Calculated properties

| crystal | space group | method | remark | result |
|---|---|---|---|---|
| YCuSnSe2S | Cc, no. 9 | HSE06 | doubtful: it includes the strain energy of another functional's geometry | energy of mixing from YCuSnS3 and YCuSnSe3 in the Ama2 structure 5.150 meV/atom |
| TiIrAgGa | F-43m, no. 216 | MACE-MPA-0 (machine-learned potential) | without LO-TO splitting | top optical phonon 200 cm-1 |
| Ra3BaO4 | Cmmm, no. 65 | r2SCAN | - | lowest optical phonon at the zone centre (negative if imaginary) 40.61 cm⁻¹; mean electronic relative permittivity 3.926; long-wavelength refractive index (mean over directions) 1.982 |
| Ba6Sr2CaZn3 | Cmm2, no. 35 | PET-OMAD-S (machine-learned potential) | - | transverse speed of sound in a polycrystal 1.574 km/s; elastic Debye temperature 149.3 K |